Calculated properties

formula  symmetry  case  theory  remark  result
VC  Fm-3m  (110) cleavage, stepped cleavage surface, 4.14 Å × 5.86 Å surface cell  r2SCAN meta-GGA  not checked against measurements; r2SCAN probably overstates the clean faces' magnetism; the slab has begun to turn into another phase  relaxed work of separation (both faces together, for the lowest structure found in r2SCAN) 4.47 J/m²
Al3Ir  P6_3/mmc  (11-20) cleavage, Na3As-type, cleaved between atomic planes spaced 2.13 Å apart, both surfaces Ir/Al-terminated  PBEsol on rescaled r2SCAN geometries  not checked against measurements  relaxed work of separation (both faces together, in the 1×1 cell) 2.77 J/m²; rigid work of separation (both faces together, unrelaxed) 3.21 J/m²; peak traction (in rigid separation, estimated at r2SCAN's peak opening) 24.2 GPa
BN  F-43m  (100) cleavage, stepped cleavage surface, 5.11 Å × 5.11 Å surface cell  PBEsol on rescaled r2SCAN geometries  not checked against measurements; may depend on the slab's thickness  relaxed work of separation (both faces together, for the lowest structure found in r2SCAN) 10.06 J/m²
TaC  Fm-3m  (111) cleavage, split across an interplanar gap of 1.29 Å, exposing carbon on one face and tantalum on the opposite face  PBEsol on rescaled r2SCAN geometries  not checked against measurements; may be of another magnetic state; may depend on the slab's thickness  relaxed work of separation (both faces together, in the 1×1 cell) 9.13 J/m²
Al2Cu  I4/mcm  (101) cleavage, C16, Al termination on both faces, layer spacing 1.20 Å at the cleavage plane  r2SCAN meta-GGA  not checked against measurements  relaxed work of separation (both faces together, in the 1×1 cell) 2.45 J/m²; rigid work of separation (both faces together, unrelaxed) 2.58 J/m²; peak traction (in rigid separation) 17.0 GPa; opening at the peak traction 0.55 Å; rigid work of separation per broken bond 0.31 eV
Fe  Im-3m  decohesion at a (100) layer of arsenic atoms substituting for iron, As areal density 3.22 nm⁻², i.e. 1 per 4 in-plane primitive cells, uncharged cell, interlayer spacing 1.39 Å at the cut  r2SCAN on rescaled PBEsol geometries  not checked against measurements  relaxed work of separation (both faces together) 4.13 J/m²
Al3Zr  I4/mmm  (101) cleavage, DO₂₃, cleavage between layers d = 0.49 Å apart, Al outermost on each face  r2SCAN meta-GGA  not checked against measurements  relaxed work of separation (both faces together, in the 1×1 cell) 3.68 J/m²; rigid work of separation (both faces together, unrelaxed) 3.93 J/m²; peak traction (in rigid separation) 25.1 GPa; opening at the peak traction 0.67 Å; rigid work of separation per broken bond 0.48 eV
Rh  Fm-3m  decohesion at a (111) layer of tellurium atoms substituting for rhodium, Te areal density 4.0 nm⁻², i.e. 1 per 4 in-plane primitive cells, uncharged cell, interlayer spacing 2.19 Å at the cut  r2SCAN+rVV10 on r2SCAN geometries  not checked against measurements  relaxed work of separation (both faces together) 4.03 J/m²
AlCo  Pm-3m  (111) cleavage, split across an interplanar gap of 0.81 Å, exposing aluminum on one face and cobalt on the opposite face  RPBE on rescaled r2SCAN geometries  not checked against measurements  relaxed work of separation (both faces together, in the 1×1 cell) 4.96 J/m²
Ir  Fm-3m  decohesion at a (111) layer of niobium atoms substituting for iridium, Nb areal density 3.91 nm⁻², i.e. 1 per 4 in-plane primitive cells, uncharged cell, interlayer spacing 2.22 Å at the cut  PBEsol on rescaled r2SCAN geometries  not checked against measurements  relaxed work of separation (both faces together) 5.47 J/m²
SnBaO3  Pm-3m  (100) cleavage, perovskite (cubic), layer spacing 2.07 Å at the cut, mixed Ba–O and Sn–O terminations on the two sides  r2SCAN meta-GGA  not checked against measurements; may depend on the slab's thickness  relaxed work of separation (both faces together, in the 1×1 cell) 2.41 J/m²; rigid work of separation (both faces together, unrelaxed) 2.50 J/m²; rigid work of separation per broken bond 0.53 eV
Sc  P6_3/mmc  (01-12) cleavage, split where the atomic layer spacing is 1.29 Å  PBEsol on rescaled r2SCAN geometries  not checked against measurements  relaxed work of separation (both faces together, in the 1×1 cell) 2.73 J/m²; rigid work of separation (both faces together, unrelaxed) 2.86 J/m²; peak traction (in rigid separation, estimated at r2SCAN's peak opening) 11.6 GPa
Si  Fd-3m  (110) cleavage, split where the atomic layer spacing is 1.92 Å  PBEsol on rescaled r2SCAN geometries  not checked against measurements; the clean faces are a reconstruction, which may need heat to form  relaxed work of separation (both faces together, in the 1×1 cell) 3.22 J/m²
Ga2O3  C2/m  cleavage on the (010) plane, β-gallia-type structure, axes b < c < a, β = 104°, a cut that shares one atomic plane's atoms between the two sides, with Ga and O outermost on both sides  r2SCAN meta-GGA  not checked against measurements; a lower structure may be missing; may depend on the slab's thickness; the clean faces are a reconstruction, which may need heat to form  relaxed work of separation (both faces together, in the 1×1 cell) 3.16 J/m²